| crystal | symmetry | functional | remark | E_f [eV atom⁻¹] | observed |
|---|---|---|---|---|---|
| TiPtCu2 | Cmcm | HSE | doubtful: it includes the strain energy of another functional's geometry | -0.43 | - |
| AlIn3S4Se2 | Cm | GGA-PBEsol | - | -0.63 | - |
| ZrNi2P2 | P-3m1 | RPA@r2SCAN | - | -0.89 | - |
| Ag3GeS4 | I-42m | r²SCAN | - | -0.25 | - |
| TaSi2 | Cmcm | MS0 | - | -0.04 | TaSi2 (C40, P6222): formation enthalpy -27.7 kcal/mol, or -0.4 eV/atom (298 K) |
| KO | P6_3/mmc | RPA@r2SCAN | - | -1.20 | K2O2 (Cmce): formation enthalpy -496 kJ/mol, or -1.29 eV/atom (298 K) |
| Ta6BSi2 | P-62m | MACE-MPA-0 (machine-learned potential) | - | -0.53 | - |
| ScAlF6 | Fm-3m | HSE | - | -3.98 | - |
| In5Ga2P3Sb4 | R3m | PET-MAD-S 1.6 (machine-learned potential) | - | -0.19 | - |
| CuNb2Sb3 | P-4m2 | HSE | - | -0.28 | - |
| NbTa2Mo | F-43m | SCAN+rVV10 | - | -0.07 | - |
| ZnIn3PSe4 | P1 | PET-MAD-S 1.6 (machine-learned potential) | - | -0.67 | - |
| Ag2MgGeS2Te2 | Fmm2 | PET-OMat-S (machine-learned potential) | - | -0.37 | - |
| NbPtSi | Pnma | r²SCAN | - | -0.86 | - |
| ZrSnS2Te2 | P3m1 | HSE06+D3(BJ) | - | -0.86 | - |
| NaGeP | R3m | LDA | - | -0.30 | - |
| ZnLaPtAu | R3m | revTPSS | - | -0.70 | - |
| B8P3As4Sb | Pm | PET-OMAD-S (machine-learned potential) | - | -0.08 | - |
| NaZr2AsTe2 | R-3m | MACE-MPA-0 (machine-learned potential) | - | -1.05 | - |
| LaAu4 | I4/mmm | HSE | - | -0.58 | - |
| GaSbO4 | F-43m | MACE-MPA-0 (machine-learned potential) | - | -1.44 | - |
| AuAg | Pmmn | r2SCAN-L | - | -0.05 | Ag0.5Au0.5 (alloy, Fm-3m): formation enthalpy -0.95 kcal/mol, or -0.0412 eV/atom (solid solution) |
| Li2TlPBr6 | R-3 | PET-OMat-S (machine-learned potential) | - | -1.02 | - |
| AuPdSb | P2_13 | PET-OMat-S (machine-learned potential) | - | -0.20 | - |
| CuInSb | P3m1 | SevenNet-l3i5 (machine-learned potential) | - | 0.05 | - |
| Ba2ZnGa | P4/mmm | HSE | - | -0.23 | - |
| VSn | R-3m | r²SCAN | - | 0.35 | - |
| MnCaSe2 | R-3m | optPBE-vdW | not the ground state | -1.22 | - |
| HfNbW2N4 | P3m1 | r²SCAN | - | -0.74 | - |
| B2 NiAl | Pm-3m | MS-PBEl | doubtful: it includes the strain energy of another functional's geometry | -0.70 | formation enthalpy -118 kJ/mol (β′, 298 K) |
| RbKAuAs | P2_1/m | rev-vdW-DF2 | - | -0.51 | - |
| PbAl2Si2O8 | P-3 | r²SCAN | - | -2.90 | - |